According to the study of a defect in DD-RSH-CAM (with r²SCAN+rVV10's lattice and size correction), F at an interstitial site in Ag2HgGeTeS3 in Cm has a DD-RSH-CAM donor transition level below the conduction band minimum of 0.74 eV, an acceptor charge transition level (CTL) of the defect above EV in DD-RSH-CAM of 0.33 eV and a distance of the deepest charge transition level from the closer band edge, calculated with DD-RSH-CAM of 0.33 eV.
According to the study of a defect in DD-RSH-CAM (with r²SCAN's lattice and size correction), interstitial Y in Y3InO6 in R-3 has a DD-RSH-CAM donor transition level below the conduction band minimum of 1.41 eV, an acceptor charge transition level (CTL) of the defect above EV in DD-RSH-CAM of 5.87 eV and a distance of the deepest charge transition level from the closer band edge, calculated with DD-RSH-CAM of 2.31 eV.